Computed values

LDA + Landauer transport run on Mn impurity at the bcc Mo Σ9 (221)[1-10] symmetric tilt GB, substituting for Mo, 1.12 solute atoms per nm² (remark: the same calculation in r2SCAN missed its lab check on pure metals' clean boundaries; what a magnetic solute adds depends strongly on the functional; the functionals differ on the solute's moment; may not be converged; its magnetic state is unsure) finished: AR_↑ = 1.61 fΩ m², RA_↓ = 1.61 fΩ m²